Calculated properties

1. Br5Cs3I2Pb2 in I4/mmm: DFT-HSE06 calculated energy gap 2.52 eV
2. Br8Cu2PdTl3 in P-3m1: r2SCAN+rVV10 magnetic moment on the copper atom 0.03 μB, magnetic moment on the palladium atom 0.28 μB
3. LaSb2Sn in P4/nmm: r2SCAN+rVV10 imaginary dielectric function ε2 (interband only) at 0.5 eV 58, imaginary dielectric function ε2 (interband only) at 0.75 eV 35, imaginary dielectric function ε2 (interband only) at 1 eV 39, imaginary dielectric function ε2 (interband only) at 1.25 eV 31, imaginary dielectric function ε2 (interband only) at 1.5 eV 22, imaginary dielectric function ε2 (interband only) at 2 eV 17
4. F3In in Pnma: DFT-r2SCAN me* (DOS) 0.40 m_e, conduction-band effective DOS at 300 K 6.2e+18 per cm³, gap to the next-higher conduction band 2.99 eV, hole effective mass 4.8 m_e, m*_DOS,h 18 m_e, effective density of states in the valence band at 300 K 1.9e+21 per cm³